Sr2AgSn3 (space group No. 25)
functional: DFT-r2SCAN
volume-normalized absorption cross section of a small nanosphere in water (400–700 nm): 12 μm²/μm³
volume-normalized absorption cross section of a small nanosphere in water (700–1350 nm): 7.3 μm²/μm³

Mg2Pt4In3 (space group No. 64)
functional: DFT-r2SCAN
density of states at the Fermi energy: 0.31 per eV per atom